Calculated properties

YZrSnC (space group P-3m1) by GGA-PBEsol → ΔHf -0.73 eV per atom
TiCu2Al (space group P2/m) by SevenNet-l3i5 (machine-learned potential) → ΔHf -0.09 eV per atom
CsK2RbAu2P2 (space group Pm) by HSE → ΔHf -0.48 eV per atom
ScHf4Ti (space group Amm2) by optB86b-vdW → DOS within ~0.2 eV of EF 0.765 states/eV per atom